Simulation summary

With r²SCAN, we obtain for a (101̄1)-oriented ordered Sc₄.₅Al₁.₅N surface [P3̄m1] (terminated by Sc₃Al₃ over Sc₆N₂) a work function Φ of 3.3 eV.
Calculations on a (100)-oriented Bi₂O₂S surface [Pnnm] (terminated by O over Bi and S, from the bulk band edges) with HSE yield an ionization energy of 5.4 eV.